We ran PBEsol on HSE06 geometries on the point defect W_Hf in monoclinic hafnium oxide in #14 (charge 0, spin 1, about C1 symmetry, nucleus: O with 2 Hf at 2.04 to 2.11 Å and 1 W at 2.06 Å, 2.06 Å from the atom with the most spin) and found that its a_iso(¹⁷O) is 3.07 MHz, its b(¹⁷O) in A∥ = a + 2b is -2.98 MHz, its e²qQ/h for ¹⁷O is -2.69 MHz and its N↑ − N↓ in the atom's Voronoi cell is 0.095 electrons. When a C_O-Fᵢ pair in alpha-quartz silica in #154 (charge 0, spin 1/2, about C1 symmetry, nucleus: O with 2 Si at 1.61 to 1.62 Å, 3.47 Å from the atom with the most spin) is calculated with r²SCAN on HSE06 geometries (remark: in a test radical the isotropic part was over 25% off the all-electron value), the a_iso(¹⁷O) is -2.52 MHz and the b(¹⁷O) in A∥ = a + 2b is -0.64 MHz.